Crystal, Space group, Method, Density-of-states mass of conduction electrons [m0], Effective conduction band density of states (300 K) [cm^-3], ΔE to next CB [eV], Effective mass of a hole (m*h) [m0], Density of states effective mass of holes [m0], Hole effective density of states (Nv) at 300 K [cm^-3]
tetragonal VK2RbO4, "I-42m, tetragonal", r2SCAN, 2.7, 1.1e+20, 0.17, 7.1, 13, 1.2e+21
C7H9CuIN, C2/c, r2SCAN+rVV10, 2.2, 8.3e+19, 0.16, 3.9, 5.9, 3.6e+20